Simulation summary

At the PBEsol level, the (001) surface of ZnVO3 [P-1] (10.0 Å film) shows a surface energy of 0.47 J/m².

At the HSE06 level, the ordered Sn$_{0.5}$Ge$_{0.5}$O$_2$(100) surface [Pmmm] (7.6 Å slab) shows a computed band gap of 2.10 eV.

According to MS-B86bl, a neutral Hg vacancy (VHg) (site 2 of 2) in ordered Cd$_{0.25}$Hg$_{0.75}$Te [P$\bar{4}$m2] (pure-element reservoirs, 32-atom supercell) (remark: doubtful: it includes the strain energy of another functional's geometry) has a defect formation energy of 1.66 eV.

According to r2SCAN, the Ge$_3$Si$_2$C(100) surface [I$\bar{4}$m2] (slab thickness 3.7 Å, H-passivated) has a surface energy relative to the bulk and H2 molecules of -0.118 J/m².